Crystal, Space group, Method, Result
Cd2NF, I41/amd, HSE06+D3, net spin moment 0.00 μB per atom
C2I2O2Ru, C2/c, HSE06, computed energy band gap 3.18 eV
CaO4Ta2, Pmm2, r²SCAN, mass per unit volume 8.84 g/cm3; ΔE vs. competing phases 41 meV/atom; cohesive energy 7.06 eV/atom
GaGe7NbTi3, Imm2, r²SCAN, rigidity modulus 84 GPa; Young's modulus (Y) 206 GPa